Ta2Nb2CN3 (space group C2/m), (010) surface, 6.0 Å film by GGA-PBE -> density of states within about 0.2 eV of the Fermi energy 0.595 states/eV per atom